{"compound": "α-cristobalite SiO2(101) surface with 4.9 single silanol groups per nm²", "system": "surface O atom (bonded to H and Si, and to Al of the adsorbate; donating an H bond to O; 0.1 Å below the adsorbate-free surface's top heavy atom) beside the adsorbed product of the step O-H* + AlEt3 → O-AlEt2* + C2H6, areal coverage of 0.61 per square nanometer", "method": "PBEsol ΔSCF on r2SCAN+rVV10 geometries", "remark": "its lab check passed, but had no case like this; the product may have lower forms", "O 1s XPS peak position on a binding-energy scale zeroed at the adsorbate-free surface's vacuum level and calibrated with one measured line [eV]": 539.50, "O 1s relative binding energy (substrate line set to zero) [eV]": 1.56}